First-principles data

| Compound | Space group | Case | Theory | Remark | Static dielectric constant κ | measured |
|---|---|---|---|---|---|---|
| Y2PbSnO6 | R-3 | - | DFT (PBEsol) | - | 19.4 | - |
| rhombohedral ordered CsI<sub>2.5</sub>Cl<sub>0.5</sub> | R-3m, rhombohedral | - | DFT (PBEsol) | - | 10.7 | - |
| orthorhombic ordered KCuS<sub>0.5</sub>Se<sub>0.5</sub> | Amm2, orthorhombic | - | r2SCAN meta-GGA | - | 7.7 | - |
| cubic Rb<sub>3</sub>RhH<sub>6</sub> | Fm-3m, cubic | under uniaxial strain of -2.4% in the [110] direction | DFT (PBEsol) | - | 8.1 | - |
| rhombohedral CsLaSSe | R3m, rhombohedral | - | DFT (PBEsol) | - | 13.1 | - |
| monoclinic AlGaTe<sub>3</sub> | Cc, monoclinic | - | DFT (PBEsol) | doubtful | 13.0 | - |
| orthorhombic Li<sub>2</sub>SOH<sub>2</sub> | Pmn2<sub>1</sub>, orthorhombic | - | DFT (PBEsol) | - | 7.5 | - |
| hexagonal zinc sulfide (ZnS) | P6<sub>3</sub>mc, hexagonal | external pressure of 5 GPa | DFT (PBEsol) | - | 8.4 | ZnS (phase not stated) at ambient pressure: static permittivity 8.7 (polycrystal, static (0 Hz)) |
| Na2YBiTe4 | P2/m | +2% biaxial strain in the (100) plane | DFT (PBEsol) | - | 25.1 | - |
| trigonal CaSWO<sub>6</sub> | P3, trigonal | - | DFT (PBEsol) | - | 14.6 | - |
| monoclinic KNa<sub>2</sub>PO<sub>3</sub>S | Cm, monoclinic | under biaxial strain of -0.5% in the (001) plane | DFT (PBEsol) | - | 7.2 | - |
| Rb2MgSiTe4 | I-42m | - | DFT (PBEsol) | - | 9.0 | - |
| Rb2CdF2Cl2 | I4/mmm | at 6 GPa | r2SCAN+D4 | - | 5.2 | - |
| thortveitite-type lutetium pyrosilicate | - | under biaxial strain of +3% in the (100) plane | r2SCAN meta-GGA | - | 8.7 | - |
| rhombohedral Ag<sub>2</sub>BaGeCl<sub>6</sub> | R3, rhombohedral | - | DFT (PBEsol) | - | 14.7 | - |
| tetragonal Li<sub>6</sub>S<sub>2</sub>Se | I4/mmm, tetragonal | under biaxial strain of +1.5% in the (001) plane | DFT (PBEsol) | - | 7.9 | - |
| trigonal RbMgAsCl<sub>6</sub> | P312, trigonal | - | DFT (PBEsol) | - | 9.7 | - |
| monoclinic ordered MgAg<sub>2</sub>SiSe<sub>0.5</sub>S<sub>3.5</sub> | Pm, monoclinic | - | DFT (PBEsol) | - | 8.5 | - |
| tetragonal Ca<sub>2</sub>PtSe | P4/mmm, tetragonal | - | DFT (PBEsol) | doubtful | 21.4 | - |
| trigonal Y<sub>2</sub>CF<sub>2</sub> | P-3m1, trigonal | - | r2SCAN meta-GGA | - | 25.2 | - |
| orthorhombic ScAl<sub>4</sub>P<sub>3</sub>Se<sub>3</sub> | Pmm2, orthorhombic | - | r2SCAN+D3(BJ)-ATM | doubtful | 9.4 | - |
| rhombohedral AgCNS | R3m, rhombohedral | under uniaxial strain of +1% in the [1-100] direction | DFT (PBEsol) | - | 5.7 | - |
| orthorhombic Cu<sub>2</sub>CdHfSe<sub>2</sub>Te<sub>2</sub> | Fmm2, orthorhombic | under biaxial strain of +1% in the (001) plane | DFT (PBEsol) | doubtful | 13.8 | - |
| cubic Ca<sub>6</sub>HfO<sub>8</sub> | Fm-3m, cubic | - | DFT (PBEsol) | - | 13.7 | - |
| rhombohedral ordered Mg<sub>0.25</sub>Zn<sub>0.75</sub>S<sub>0.25</sub>Te<sub>0.75</sub> | R3m, rhombohedral | - | DFT (PBEsol) | doubtful | 10.6 | - |
| Be2CdZn2Se5 | R3m | - | DFT (PBEsol) | - | 9.8 | - |
| PoAlGaTe4 | I-4 | - | DFT (PBEsol) | - | 20.6 | - |
| rhombohedral Ba<sub>4</sub>N<sub>2</sub>HBr | R-3m, rhombohedral | under biaxial strain of -1.5% in the (0001) plane | DFT (PBEsol) | doubtful | 74.8 | - |
| monoclinic ordered Sn<sub>0.5</sub>Si<sub>1.5</sub>GeN<sub>4</sub> | Pm, monoclinic | - | r2SCAN meta-GGA | - | 10.0 | - |
| rhombohedral Mg<sub>3</sub>InGaO<sub>6</sub> | R3m, rhombohedral | - | r2SCAN meta-GGA | - | 8.4 | - |
| Cs2NaInCl6 | Fm-3m | - | r2SCAN meta-GGA | - | 7.2 | - |
| trigonal CsYHgF<sub>6</sub> | P312, trigonal | under uniaxial strain of +1% in the [0001] direction | DFT (PBEsol) | - | 7.4 | - |